the monoclinic Cu2Ga2Te3S(11-1) surface (space group C2, monoclinic) was studied in r2SCAN+rVV10, where its semilocal electron affinity equals 4.08 eV and its semilocal ionisation energy equals 4.89 eV. The (11-20) surface of GaAlSb2 (space group R3m) was studied in r2SCAN meta-GGA, where its semilocal electron affinity equals 4.18 eV and its semilocal ionisation energy equals 4.85 eV. Within r2SCAN+rVV10, the monoclinic AgBiMo2O8(110) surface (space group C2/m, monoclinic) is found to have a semilocal electron affinity of 4.33 eV and a semilocal ionisation energy of 6.57 eV. the pyrite-type ruthenium disulfide(100) surface was studied in r2SCAN+rVV10, where its semilocal electron affinity equals 4.49 eV and its semilocal ionisation energy equals 5.54 eV. the tetragonal In7GaAs8(100) surface (space group P-4m2, tetragonal) was studied in r2SCAN+rVV10, where its semilocal electron affinity equals 4.66 eV and its semilocal ionisation energy equals 5.02 eV. Within r2SCAN+rVV10, the (010) surface of MgNb2O6 (space group Pbcn) (remark: about 0.7 eV less on a face of like energy) is found to have a semilocal electron affinity of 3.70 eV and a semilocal ionisation energy of 7.81 eV. Within r2SCAN+rVV10, the (310) surface of Bi2GeO5 (space group Cmc21) is found to have a semilocal electron affinity of 3.87 eV and a semilocal ionisation energy of 6.80 eV. Within r2SCAN meta-GGA, the stillwellite-type BaBAsO5(10-10) surface is found to have a semilocal electron affinity of 2.71 eV and a semilocal ionisation energy of 7.29 eV. In experiments on BaTiO3 (phase not stated), the electron affinity is 3.82 eV (conduction band minimum relative to vacuum). The (100) surface of BaTiO3 (space group Amm2) was studied in r2SCAN+rVV10 (remark: from the mean of two faces 3.6 eV apart; about 1.4 eV more on a face of like energy), where its semilocal electron affinity equals 2.40 eV and its semilocal ionisation energy equals 4.97 eV. Within r2SCAN meta-GGA, the (110) face of monoclinic lutetium pyrogermanate (Lu2Ge2O7) (space group C2/m, monoclinic) is found to have a semilocal electron affinity of 2.95 eV and a semilocal ionisation energy of 7.45 eV. the triclinic Cs2PbO2(011) surface (space group P-1, triclinic) was studied in r2SCAN meta-GGA, where its semilocal electron affinity equals 0.85 eV and its semilocal ionisation energy equals 3.00 eV. Within r2SCAN+U, the (001) surface of NiTeO3 (space group Pnma) is found to have a semilocal electron affinity of 2.86 eV and a semilocal ionisation energy of 5.75 eV. the orthorhombic LiSi2N3(110) surface (space group Cmc21, orthorhombic) was studied in r2SCAN meta-GGA, where its semilocal electron affinity equals -0.02 eV and its semilocal ionisation energy equals 5.73 eV. Within r2SCAN+rVV10, the monoclinic ScGa3N4(11-1) surface (space group Cm, monoclinic) (remark: from the mean of two faces 2.2 eV apart) is found to have a semilocal electron affinity of 2.78 eV and a semilocal ionisation energy of 5.36 eV. The (110) surface of MgZn3Se4 (space group I-42m) was studied in r2SCAN+rVV10, where its semilocal electron affinity equals 3.93 eV and its semilocal ionisation energy equals 6.12 eV. The (10-11) surface of Li2CaO2 (space group P-3m1) was studied in r2SCAN meta-GGA (remark: about 0.3 eV less on a face of like energy), where its semilocal electron affinity equals -0.98 eV and its semilocal ionisation energy equals 4.32 eV. Within r2SCAN+rVV10, the tetragonal CdZnTe2(110) surface (space group I-42d, tetragonal) is found to have a semilocal electron affinity of 4.03 eV and a semilocal ionisation energy of 5.45 eV. Experimentally, In2Se3 (α) has an electron affinity of 3.6 eV (nanostructure, 57 nm thick nanosheet). the gamma-indium(III) selenide(10-10) surface (space group P61, hexagonal) was studied in r2SCAN+rVV10 (remark: a learned potential puts a cut that couldn't be used 0.12 J/m² lower), where its semilocal electron affinity equals 4.55 eV and its semilocal ionisation energy equals 6.05 eV. The (20-1) surface of Sm2O3 (space group C2/m) was studied in r2SCAN meta-GGA (remark: 4f levels left out), where its semilocal electron affinity equals 1.95 eV and its semilocal ionisation energy equals 6.23 eV. the cubic In3GaSb4(110) surface (space group P-43m, cubic) was studied in r2SCAN+rVV10, where its semilocal electron affinity equals 4.33 eV and its semilocal ionisation energy equals 4.66 eV. Within r2SCAN+rVV10, the (100) surface of HfSnO4 (space group Cmmm) is found to have a semilocal electron affinity of 4.80 eV and a semilocal ionisation energy of 7.87 eV. The (100) surface of rock-salt MgS (space group Fm-3m) was studied in r2SCAN+rVV10, where its semilocal electron affinity equals 2.19 eV and its semilocal ionisation energy equals 5.65 eV. the rhombohedral Ba3Lu4O9(02-27) surface (space group R3, rhombohedral) was studied in r2SCAN+rVV10 (remark: about 0.4 eV more on a face of like energy), where its semilocal electron affinity equals 0.24 eV and its semilocal ionisation energy equals 4.11 eV. Within r2SCAN+rVV10, the (001) face of monoclinic bismuth diselenide (BiSe2) (space group C2/m, monoclinic) (remark: from the mean of two unlike faces) is found to have a semilocal electron affinity of 4.07 eV and a semilocal ionisation energy of 4.88 eV. Within r2SCAN+rVV10, the stannite copper zinc germanium selenide(001) surface is found to have a semilocal electron affinity of 4.58 eV and a semilocal ionisation energy of 4.69 eV. The (010) surface of wolframite-type MgWO4 (space group P2/c) was studied in r2SCAN+U, where its semilocal electron affinity equals 3.32 eV and its semilocal ionisation energy equals 7.27 eV. the tetragonal Sr2MgTi3O9(001) surface (space group P4/mmm, tetragonal) was studied in r2SCAN+rVV10 (remark: a learned potential puts a cut that couldn't be used 0.33 J/m² lower; the crystal distorts in a learned potential), where its semilocal electron affinity equals 4.52 eV and its semilocal ionisation energy equals 6.82 eV. Within r2SCAN+rVV10, the monoclinic AgCr3O8(001) surface (space group C2/m, monoclinic) (remark: about 1.2 eV more on a face of like energy) is found to have a semilocal electron affinity of 4.48 eV and a semilocal ionisation energy of 5.69 eV. Within r2SCAN meta-GGA, the (001) face of monoclinic barium bromate (Ba(BrO3)2) (space group C2/c, monoclinic) (remark: about 0.9 eV less on a face of like energy) is found to have a semilocal electron affinity of 2.78 eV and a semilocal ionisation energy of 7.83 eV. Within r2SCAN+rVV10, the cubic HgCd3Se4(110) surface (space group P-43m, cubic) is found to have a semilocal electron affinity of 5.23 eV and a semilocal ionisation energy of 5.84 eV. Within r2SCAN+rVV10, the rhombohedral KHoO2(10-14) surface (space group R-3m, rhombohedral) (remark: 4f levels left out) is found to have a semilocal electron affinity of -0.07 eV and a semilocal ionisation energy of 4.42 eV. the monoclinic Ba2LaNbO6(111) surface (space group C2/m, monoclinic) was studied in r2SCAN+rVV10, where its semilocal electron affinity equals 2.01 eV and its semilocal ionisation energy equals 5.61 eV.